First-principles data

formula  space group  system  functional  calculated E$_{gap}$ [eV]
NaScSTe  R3m  -  BLYP  0.78
GeSiO$_{4}$(001)  P2$_{1}$  14.3 Å thick film  PBE0@PBE  5.27